r2SCAN predicts that an O atom (bonded to 2 In and 1 Ga; 3.39 Å from the defect) at an O vacancy holding one H (charge +1; as H on metal; the missing O was bonded to 2 In and 1 Ga; nearest metals Ga at 1.8 Å, In at 2.6 Å, In at 2.6 Å, Ga at 2.9 Å and In at 3.6 Å) in amorphous InGaO_x (In/Ga = 3/1) (remark: such values missed their lab check; a learned potential made the glass) has a quadrupole coupling C_Q of ¹⁷O of 4.56 MHz and a field-gradient asymmetry η of 0.02. r2SCAN+rVV10 gives a superlattice of alternating rutile TiO2 and HfO2 layers in the (110) orientation (period of 1 + 1 cation planes, relaxed to zero stress, Pm) (remark: not checked against measurements) an effective coordination number of Hf of 6, a largest displacement of Hf from its ideal site of 0.02 Å and a largest displacement of O from its ideal site of 0.08 Å. r2SCAN-D4//ωB97X-D3(BJ) predicts that the gas-phase dissociative electron attachment e⁻ + NMe2 → MeN=CH2 + H⁻ (parent molecule: dimethylaminyl radical) (remark: not checked against measurements) has a thermochemical threshold energy at 0 K of 0.97 eV. PBEsol gives wurtzite-structure GaN with an overall cation-site Sc fraction of 25% and the dopants placed only in every other basal plane (Ga36Sc12N48 supercell, cell shape and volume relaxed to zero stress) (remark: not checked against measurements) a static permittivity perpendicular to c (at fixed strain) of 11.19 and a static permittivity along c (at fixed strain) of 12.59.